First-principles data

| Formula | Symmetry | Theory | Result | observed |
|---|---|---|---|---|
| Co₂Sm₃Ge₄ | C2/m | r2SCAN | ρ_calc 8.04 g cm⁻³; energy above the convex hull of competing phases 27 meV/atom; N(EF) 0.46 per eV per atom | - |
| InPd₃Er₂ | P3̄m1 | r2SCAN | ρ_calc 10.97 g cm⁻³; energy above the convex hull of competing phases 32 meV/atom; N(EF) 0.47 per eV per atom | - |
| VMgB₄ | P6/mmm | r2SCAN | ρ_calc 3.77 g cm⁻³; energy above the convex hull of competing phases 13 meV/atom; E_coh 5.66 eV per atom; N(EF) 0.14 per eV per atom | - |
| Mn₃N | P6₃22 | r2SCAN | ρ_calc 6.29 g cm⁻³; energy above the convex hull of competing phases 45 meV/atom; E_coh 3.95 eV per atom; N(EF) 0.46 per eV per atom | - |
| Ga₂MgSe₂S₂ | R3̄m | r2SCAN+rVV10 | ρ_calc 4.07 g cm⁻³; energy above the convex hull of competing phases -12 meV/atom; E_coh 3.82 eV per atom | - |
| Sc3Mg4Al | I4/mmm | r2SCAN | ρ_calc 2.43 g cm⁻³; E_coh 2.87 eV per atom; N(EF) 0.553 per eV per atom | - |
| Ir₄MgBa₂Ge₄ | Cmcm | r2SCAN+rVV10 | ρ_calc 9.91 g cm⁻³; energy above the convex hull of competing phases -14 meV/atom; E_coh 5.48 eV per atom; N(EF) 0.40 per eV per atom | - |
| MoBi₂O₆ | Cmce | r2SCAN | ρ_calc 8.41 g cm⁻³; energy above the convex hull of competing phases 59 meV/atom; E_coh 4.71 eV per atom | MoBi2O6 (koechlinite, Pca21): density 8.281 g/cm³ (X-ray density) |
| Fe13Ge2 | C2/m | r2SCAN | ρ_calc 8.10 g cm⁻³; energy above the convex hull of competing phases 4 meV/atom; E_coh 4.61 eV per atom; N(EF) 0.51 per eV per atom | - |
| ULi₃O₄ | I4/mmm | r2SCAN+U | ρ_calc 6.41 g cm⁻³; energy above the convex hull of competing phases -35 meV/atom | - |
| Fe₂ZnCu₆Pb₃S₁₂ | I4̄ | r2SCAN | ρ_calc 5.23 g cm⁻³; energy above the convex hull of competing phases 97 meV/atom; E_coh 3.67 eV per atom; N(EF) 0.29 per eV per atom | - |
| La4Rh2Br3 | P-3m1 | r2SCAN+D4 | ρ_calc 6.07 g cm⁻³; energy above the convex hull of competing phases 36 meV/atom; N(EF) 0.56 per eV per atom | - |
| Bi4Fe3ScO12 | C2 | r2SCAN | ρ_calc 8.12 g cm⁻³; energy above the convex hull of competing phases 36 meV/atom; E_coh 4.78 eV per atom | - |
| TiNb3C4 | Cmmm | PBEsol | ρ_calc 7.23 g cm⁻³; energy above the convex hull of competing phases 3 meV/atom; N(EF) 0.37 per eV per atom | - |
| GaIn₃Sb₄ | P4̄3m | r2SCAN+rVV10 | ρ_calc 5.93 g cm⁻³; energy above the convex hull of competing phases 215 meV/atom; E_coh 2.74 eV per atom; N(EF) 0.33 per eV per atom | - |
| Mg2Cd2TeSe3 | C2 | r2SCAN+rVV10 | ρ_calc 4.61 g cm⁻³; energy above the convex hull of competing phases 49 meV/atom; E_coh 3.11 eV per atom | - |
| InNi₂O₄ | Fd3̄m | r2SCAN | ρ_calc 6.43 g cm⁻³; energy above the convex hull of competing phases 63 meV/atom; E_coh 4.63 eV per atom; N(EF) 0.45 per eV per atom | - |
| ScTa4C4 | C2/m | r2SCAN | ρ_calc 12.24 g cm⁻³; energy above the convex hull of competing phases 17 meV/atom; E_coh 8.14 eV per atom; N(EF) 0.24 per eV per atom | - |
| VSbO₅ | C2/c | r2SCAN+U | ρ_calc 4.36 g cm⁻³; energy above the convex hull of competing phases -34 meV/atom | - |
| Y₈C₃O | R3̄m | optB86b-vdW | ρ_calc 4.88 g cm⁻³; energy above the convex hull of competing phases 15 meV/atom; N(EF) 0.80 per eV per atom | - |
| CsCr2Te4 | P2/m | r2SCAN | ρ_calc 5.04 g cm⁻³; energy above the convex hull of competing phases 20 meV/atom; E_coh 3.05 eV per atom; N(EF) 0.23 per eV per atom | - |
| Mn₃Cd₂O₈ | C2/m | r2SCAN+U | ρ_calc 5.86 g cm⁻³; energy above the convex hull of competing phases -42 meV/atom | - |
| ZrS3 | P21/m | r2SCAN+rVV10 | ρ_calc 3.72 g cm⁻³; energy above the convex hull of competing phases -92 meV/atom; E_coh 5.24 eV per atom | density 3.82 g/cm³ |
| CdMg₂O₃ | Immm | r2SCAN | ρ_calc 5.41 g cm⁻³; energy above the convex hull of competing phases 84 meV/atom; E_coh 4.49 eV per atom | - |